First-principles data

Formula, System, Theory, Remark, Decadic logarithm of the reaction rate constant in cm³ per molecule per second at 100 °C in the high-pressure limit, Decadic logarithm of the reaction rate constant in cm³ per molecule per second at 200 °C in the high-pressure limit, Decadic logarithm of the reaction rate constant in cm³ per molecule per second at 300 °C in the high-pressure limit, Decadic logarithm of the reaction rate constant in cm³ per molecule per second at 400 °C in the high-pressure limit
protonolysis reaction GeH(NH₂)₃(g) + NH₃(g) → Ge(NH₂)₄(g) + H₂(g), -, transition-state theory with Eckart tunneling on ωB97M-V//ωB97X-D3(BJ), this method missed its lab check on rates, -35.9, -31.4, -28.4, -26.2
gas-phase insertion Ti(CH3)2Cp2 + SiCl2 → Ti(SiCl2CH3)(CH3)Cp2, -, transition-state theory with Eckart tunneling on PW6B95-D3(BJ)//ωB97X-D3(BJ), "the same calculation in ωB97M-V missed its lab check on rates; overstated, as the saddle lies below the reactants; may be far slower at low pressure", -12.6, -13.2, -13.6, -13.8
protonolysis reaction HfI₄(g) + PH₃(g) → Hf(PH₂)I₃(g) + HI(g), -, transition-state theory with Eckart tunneling on r²SCAN-D4//ωB97X-D3(BJ), the same calculation in ωB97M-V missed its lab check on rates, -31.1, -27.2, -24.6, -22.7
"RhH(CO)₃ + Cl₂ → RhHCl₂(CO)₃ (gas phase, oxidative addition)", -, transition-state theory with Eckart tunneling on PW6B95-D3(BJ)//ωB97X-D3(BJ), the same calculation in ωB97M-V missed its lab check on rates; spin-contaminated; may be far slower at low pressure, -22.7, -21.0, -19.8, -18.9
the gas-phase oxidative addition Rh(hfac)(CO) + CH3CH2I → Rh(C2H5)(hfac)I(CO), hfac: hexafluoroacetylacetonate, transition-state theory with Eckart tunneling on PW6B95-D3(BJ)//ωB97X-D3(BJ), "the same calculation in ωB97M-V missed its lab check on rates; overstated, as the saddle lies below the reactants; may be far slower at low pressure; backside and radical paths weren't searched", -9.9, -10.9, -11.7, -12.2
protonolysis reaction GeCl₄(g) + CH₃SH(g) → GeCl₃SCH₃(g) + HCl(g), -, transition-state theory with Eckart tunneling on r²SCAN-D4//ωB97X-D3(BJ), the same calculation in ωB97M-V missed its lab check on rates, -24.8, -22.5, -21.0, -19.9
the gas-phase protolysis SiBr4 + PH3 → PH2SiBr3 + HBr, -, transition-state theory with Eckart tunneling on CCSD(T)//ωB97X-D3(BJ), "the same calculation in ωB97M-V missed its lab check on rates; its basis overbinds saddles with such heavy atoms, so the barrier is probably too low", -35.1, -30.5, -27.4, -25.3
gas-phase ligand exchange Rh(C2H4)2(acac) + AlCl3 → Rh(C2H4)2Cl + Al(acac)Cl2, acac: acetylacetonate, transition-state theory with Eckart tunneling on r²SCAN-D4//ωB97X-D3(BJ), "not checked against measurements; overstated, as the saddle lies below the reactants; another path may be far faster", -11.9, -12.6, -13.1, -13.4
protonolysis reaction Ti(CH₃O)₂Cl₂(g) + CH₃OH(g) → Ti(CH₃O)₃Cl(g) + HCl(g), -, transition-state theory with Eckart tunneling on ωB97M-V//ωB97X-D3(BJ), this method missed its lab check on rates, -16.4, -16.0, -15.7, -15.5
the gas-phase oxidative addition Rh(EtCp)(CO) + CH3OH → RhH(CH3O)(EtCp)(CO), -, transition-state theory with Eckart tunneling on PBE0-D3(BJ)//ωB97X-D3(BJ), the same calculation in ωB97M-V missed its lab check on rates; may be far slower at low pressure, -15.9, -15.8, -15.6, -15.5
protonolysis reaction Pt(CH₃)₂(CO)₂(g) + HI(g) → Pt(CH₃)I(CO)₂(g) + CH₄(g), -, transition-state theory with Eckart tunneling on CCSD(T)//ωB97X-D3(BJ), "the same calculation in ωB97M-V missed its lab check on rates; its basis overbinds saddles with such heavy atoms, so the barrier is probably too low", -21.7, -20.0, -18.9, -18.1
the gas-phase protolysis IrF6 + CH3C(O)OH → Ir(CH3C(O)O)F5 + HF, -, transition-state theory with Eckart tunneling on ωB97M-V//ωB97X-D3(BJ), this method missed its lab check on rates; strong spin-orbit coupling is left out, -27.6, -24.4, -22.3, -20.8